Formula  Symmetry  Case  Functional  Remark  Formation enthalpy [eV/atom]
InBAsSb  #160  -  DFT (PBE)  -  0.22
ScInGaN3  P3m1  -  DFT (PBE)  -  -0.59
BiP4TaO10  Pc  -  DFT (PBE)  -  -1.67
AgFe6VO12  P-1  -  PBE+U  -  -1.57
PtNiAs  #129  -  DFT (PBEsol)  -  -0.20
ZrTi3V2N6  #25  -  DFT (PBE)  doubtful: it includes the strain energy of another functional's geometry  -1.51
Ga5Te3S2  #139  -  DFT (PBEsol)  -  -0.27
pyrite-type palladium diselenide  -  starting from the Pbca phase  rVV10  -  -0.24
CaCu5-type YCu5  -  -  PET-OMAD-S (machine-learned potential)  -  -0.18
BaFe2OS2  #59  -  DFT-LDA  doubtful: it includes the strain energy of another functional's geometry  -1.25
ZrTi3O8  #21  -  MACE-MPA-0 (machine-learned potential)  -  -3.27
W2S3Se  #156  -  DFT-LDA  doubtful: it includes the strain energy of another functional's geometry  -0.91
ScBa2TaO6  P4/mmm  -  r2SCAN meta-GGA  doubtful: it includes the strain energy of another functional's geometry  -3.48
Ti3NiSi4  Pm  -  RPBE  -  -0.52
Cr3MoAs4  #10  -  r2SCAN meta-GGA  doubtful: it includes the strain energy of another functional's geometry  -0.27
PtV2O6  Cmmm  -  PBE+U  -  -1.96
Ag2In2Si  #8  -  DFT-LDA  -  0.18
Fe5B3O9F  #8  -  PBE+U  -  -2.17
SnPb4STe4  R3m  -  revTPSS  doubtful: it includes the strain energy of another functional's geometry  -0.40
Mg2GeSiO6  #9  -  RPBE  doubtful: it includes the strain energy of another functional's geometry  -2.28
InGaAl2Se6  #146  -  MACE-MPA-0+D3(BJ) (machine-learned potential)  -  -0.63
CuCdSe2  #160  -  DFT (PBEsol)  -  -0.26
InSbSe3  #160  -  PET-OMAD-S (machine-learned potential)  -  -0.05
Ru4GeSi3  #6  -  PET-OMat-S (machine-learned potential)  -  -0.47
L12-ordered Fe3Pt  -  -  DFT (PBEsol)  -  -0.04
Eu2HgCd  #225  -  DFT (PBE)  -  -0.47
Sr4Pb3  #220  -  DFT (PBEsol)  doubtful: it includes the strain energy of another functional's geometry  -0.43
ScGa2AlO6  R3  -  SevenNet-l3i5 (machine-learned potential)  -  -2.52
AlB3P4  #44  -  DFT (PBE)  doubtful: it includes the strain energy of another functional's geometry  0.22
PdAu7  #225  -  DFT-LDA  doubtful: it includes the strain energy of another functional's geometry  0.02
Ge7C  #38  -  DFT (PBE)  -  0.33
GaB3N2As2  #25  -  rVV10  -  0.14